Simulation summary

r²SCAN+U gives Sr2CrZrO6 (I4/m) an average volume per atom of 12.5 Å^3/atom.
r²SCAN gives Sc$_4$C$_2$TeSe (P$\bar{6}$m2, hexagonal) an EFG V$_{zz}$ (C) of 0.28 ×10²¹ V/m², an asymmetry parameter of the electric field gradient at C of 0.00, an EFG V$_{zz}$ (Te) of 3.57 ×10²¹ V/m², an asymmetry parameter of the electric field gradient at Te of 0.00, an EFG V$_{zz}$ (Se) of 4.99 ×10²¹ V/m² and an asymmetry parameter of the electric field gradient at Se of 0.00.